DFT results

* FeCoRh2 in P4/mmm: r2SCAN CIELAB lightness 80, a* 2, b* value -3, C*_ab 4
* Cu8Zn2Ga intermetallic in C2/m, No. 12: r2SCAN CIELAB lightness 88, a* 9, b* value 22, C*_ab 24
* V2MnNi9 in P4/mmm: r2SCAN CIELAB lightness 86, a* 0.00, b* value 0.00, C*_ab 1
* YGa2 intermetallic in Imma, No. 74: r2SCAN CIELAB lightness 77, a* -1, b* value -3, C*_ab 3
* La2PdPtAu intermetallic in P21/m, No. 11: r2SCAN CIELAB lightness 74, a* -1, b* value 1, C*_ab 2
* LaZn5Al7 intermetallic in Imm2, No. 44: r2SCAN CIELAB lightness 92, a* 0.00, b* value 3, C*_ab 3
* CaTiNbIr2 intermetallic in I-4m2, No. 119: r2SCAN CIELAB lightness 71, a* -1, b* value 1, C*_ab 1
* La2RuPd intermetallic in P4/mmm, No. 123: r2SCAN CIELAB lightness 80, a* -2, b* value 4, C*_ab 4
* ThCoSn intermetallic in P-62m, No. 189: r2SCAN CIELAB lightness 78, a* 1, b* value -2, C*_ab 2
* BaMnAsO6 in P312: r2SCAN+U CIELAB lightness 40, a* -5, b* value -8, C*_ab 10
* rhodium iridium indium boride (Rh2IrInB) in P4/mmm, No. 123: r2SCAN CIELAB lightness 82, a* -1, b* value 7, C*_ab 7
* ordered SrMg0.2Zn0.8 in P4/mmm, No. 123: r2SCAN CIELAB lightness 83, a* -2, b* value 1, C*_ab 2